Task: estimate the the RPA on a reaction (on r²SCAN's orbitals) result for monoclinic Al4Ge3SiSe4 [Pm] (reaction: release_Se).
Answer: ΔE (RPA) for Se(s) loss 1.95 eV per Se atom